rhombohedral Mg1 O2 Zn1 (No. 160) by MACE-MPA-0 (machine-learned potential) → total energy with respect to the P3m1 configuration with 17% unlike-atom pairs -8.149 meV atom⁻¹